Calculated properties

| Compound | Space group | Case | Functional | Remark | ¹⁷O isotropic hyperfine coupling constant [MHz] | Axial component of the ¹⁷O hyperfine tensor, (A∥ − A_iso)/2 [MHz] | eQV_zz/h at the ¹⁷O nucleus [MHz] | Voronoi spin population of the atom [electrons] |
|---|---|---|---|---|---|---|---|---|
| MgO | Fm-3m | F on O's site next to Ga on Mg's site, charge +1, spin 1/2, about C4v symmetry, nucleus: O with 6 Mg at 2.07 to 2.14 Å, 3.67 Å from the atom with the most spin, mean of 4 alike | DD-PBE0 on HSE06 geometries | this charge is never the stable one | -4.35 | -0.52 | -0.32 | 0.003 |